Calculated properties

compound & space group & system & theory & result \\
\hline
V2GaC & P63/mmc & +1% biaxial strain in the (0001) plane & DFT-r2SCAN & DOS within ~0.2 eV of E$_F$ 0.561 states/eV per atom; strain energy 2.306 meV/atom; mean in-plane normal stress in the tension-positive convention 3.178 GPa \\
ordered In$_{0.75}$Ga$_{0.25}$VO$_4$ & C2, no. 5 & - & DFT-PBEsol & average volume per atom 10.7 Å^3/atom \\
WCl$_3$Br & C2/m, no. 12 & - & HSE06+D3 & average volume per atom 25.8 Å^3/atom \\
Au$_3$SrBa & Amm2, no. 38 & at a pressure of 2 GPa & SCAN & DOS within ~0.2 eV of E$_F$ 0.406 states/eV per atom \\
Ta$_2$LaSi$_2$C & P4/mmm, no. 123 & - & DFT-r2SCAN & formation energy from the elements -0.68 eV/atom \\
ScSb$_3$Se$_4$TeS & Pm, no. 6 & at a pressure of 3 GPa & r2SCAN0 & computed E$_g$ 1.10 eV \\
UPdSb2 & P4/nmm & +2% biaxial strain in the (001) plane & DFT-PBEsol & average volume per atom 22.3 Å^3/atom \\
ordered Hf$_{0.5}$Zr$_{0.5}$Ta$_2$MoC$_3$ & Pm, no. 6 & (010)-plane biaxial strain: -0.75% & DFT-r2SCAN & average volume per atom 12.3 Å^3/atom \\